First-principles data

| Crystal | Symmetry | Theory | E_form [eV atom⁻¹] |
|---|---|---|---|
| BaTi3Bi5 | P6/mmm, no. 191 | DFT (r2SCAN) | -0.5 |